When Co4Zn (space group I4/m) is calculated with HSE, the magnetization M is 1.46 μB/atom.